Simulation summary

Ba3MgTe4 (space group #221)
functional: DFT-LDA
remark: doubtful: the cell and its end members may not have kept one structure
energy of mixing from BaTe and MgTe in the Fm-3m structure: 143.3 meV/atom